First-principles data

crystal & space group & case & theory & remark & result \\
\hline
layered hexagonal AlN alloyed with Ca and Ti (16.7% and 16.7% of the cation sublattice, respectively), flat layers imposed & - & epitaxially strained to the (0001) plane of the wurtzite phase at 0% biaxial strain, single Al₃₂Ca₈Ti₈N₄₈ SQS & HSE06 on r2SCAN+rVV10 geometries & not checked against measurements & VBM relative to the wurtzite film's VBM (anion-aligned) 0.50 eV; conduction band offset (this phase's CBM minus the wurtzite film's, aligned on the anions) -0.44 eV \\
H₂ adsorbed on the Al-terminated Al₃Ta(110) surface pre-covered by 21.5 H nm⁻² & - & surface cell area 1.4 nm² & r2SCAN+rVV10//rev-vdW-DF2 & the same calculation in rev-vdW-DF2 missed its lab check on clean surfaces; the layer is metastable & E_ads (negative if bound) -0.07 eV; change in adsorption energy relative to the clean surface (positive = weaker binding) -0.02 eV \\
clean w-ZnO(101̄0) & - & reaction AlMe2(OiPr) → AlMe(OiPr)* + Me* (dissociative adsorption), 1.34 nm² surface cell & r2SCAN+rVV10 & - & formed Al-O bond length in the final state (FS) 1.81 angstrom; formed C-Zn bond length in the final state (FS) 1.96 angstrom \\
the second transition state in the aqueous cleavage of the Si-N bond of Si(NH2)3-NHBH2 (a cluster model of SiBN) by HF2⁻ & - & 3 further explicit waters, etchant at 1 mol/L, associative path; at this point: Si-N breaks and H transfer & ωB97M-V/SMD//B3LYP-D4 & - & Wiberg bond index of the Si–N bond to the leaving group 0.42; IAO charge on the central Si atom 1.76 e; IAO partial charge of the leaving nitrogen atom -0.91 e \\
perovskite CaTiO₃ with 1 Ca replaced by Na and 1 Ti by Ta in a supercell of 8 formula units & - & SG P1, 1 SQS cell, unstressed, pc axes a ≤ b ≤ c & PBEsol on r2SCAN+rVV10 geometries & not checked against measurements & mean Born dynamical charge of titanium in the a direction 6.89 e; ⟨Z*bb⟩ of Ti 6.81 e; mean Born effective charge Z*cc of Ti 6.64 e; mean Born dynamical charge of tantalum in the a direction 7.75 e; ⟨Z*bb⟩ of Ta 7.58 e; mean Born effective charge Z*cc of Ta 7.75 e \\
Ir_i in a-SiOCN:H (11% H) & - & for q = +3, averaged over cells with only the lowest-energy site of each counted & DFT (r2SCAN) & this method missed its lab check; the glass is a bond-switching model; charge or spin leaves the guest in some cells & shortest Ir–X distance (X = any atom) 1.99 angstrom \\
the reaction MoO2Br2* → MoO2Br* + Br* on Si-terminated Mo5Si3(110) & - & - & r2SCAN+rVV10//rev-vdW-DF2 & the same calculation in rev-vdW-DF2 missed its lab check; the barrier may be too low, as DFT didn't follow the whole path; it probably has a faster way to split & barrier height from the adsorbed reactant to the transition state 0.62 eV; energy of the activated complex relative to the reactant in the gas phase -2.72 eV \\
amorphous In-Ga-O with In:Ga = 1:1 & - & In atom (bonded to 5 O at 2.07 to 2.28 Å), pristine, quenched model 8 & DFT (r2SCAN) & such values missed their lab check, which had only other elements; a learned potential made the glass & ¹¹⁵In quadrupole coupling C_Q (eQV_zz/h) 334 MHz; EFG tensor asymmetry 0.78 \\
As substituting for Al near the interface of Al₂O₃ with the cation-terminated In₀.₅Ga₀.₅As(001) surface & - & 1.5 Å into the amorphous Al2O3 from interface 1, the upper cation-terminated (001) face of In0.5Ga0.5As against Al2O3, at a site bonded to 4 O & TASK & one site in one model; includes a wider rearrangement of the stack; not converged with the cell's size; the same calculation in HSE06 missed its lab check & effective correlation energy U_eff at charge state -1 0.05 eV \\
hexagonal La₂O₃ & P3̄m1, #164 & nearest-neighbor Ge_La–N_O pair, charge +3, spin 1/2, on the O site with 4 La at a mean 2.39 Å, about C1 symmetry, nucleus: O with 1 N at 1.35 Å and 5 La at 2.76 to 3.17 Å, 1.35 Å from the atom with the most spin & hybrid DFT (HSE06) & - & principal component of A(¹⁷O) with the smallest absolute value 20.4 MHz; ¹⁷O A-tensor eigenvalue of intermediate magnitude 24.0 MHz; largest-magnitude principal value of the ¹⁷O hyperfine tensor -134 MHz; A_iso^core(¹⁷O) 42.7 MHz \\
m-HfO₂(1̄11), clean surface & - & etch step Cl2(g) → Cl (on 1 Hf and 1 O) + Cl (on 1 Hf), with the surface's Hf-O parted (Cl2 breaking its Cl-Cl bond), 1.31 nm² surface cell & ωB97M-V//r2SCAN+rVV10 & not checked against measurements; a higher saddle may lie on the way; the saddle covers only a later part of the step & activation barrier relative to the adsorbed state 0.18 eV; transition state energy with respect to the separated reactants -0.32 eV \\
InSb (F-43m) with Bi on 3.12% of the Sb sites (4.5×10²⁰ cm⁻³) & - & periodic array of neutral dopants, at the undoped r2SCAN+rVV10 lattice, no spin-orbit coupling & LAK on r2SCAN geometries & not checked against measurements & number of free charge carriers in the host bands per impurity atom 0.00 \\